Computed values

At the DFT (LDA) level, a (100)-oriented surface of HfCoAs [#62] (9.6 Å thick film) (remark: doubtful: it includes the strain energy of another functional's geometry) shows a surface formation energy of 2.46 J/m2.
According to DFT (r2SCAN), neutral B in an interstitial position in Rh8Al [#139] (27-atom host supercell, Rh-rich regime) has a formation energy E_f of -0.11 eV.
At the r²SCAN+rVV10 level, O substituting for F (site 3 of 3) in Ge2SnF8 [C2/m] (1 in 24) (remark: doubtful: differences from other cells or methods may come from unequal k-meshes, smearings or other settings) shows a maximum spin magnetic moment on a single atom of 0.182 μB.
According to r²SCAN+D3(BJ), Nb3WS8 [R-3m] has a mass density of 5.181 g/cm³, an average distance from each atom to its closest neighbor of 2.443 angstrom, a unit-cell parameter a of 6.643 angstrom, a unit-cell parameter c of 18.09 angstrom, an average distance from Nb to its 6 nearest neighbors of 2.466 angstrom and an average distance from W to its 6 nearest neighbors of 2.427 angstrom.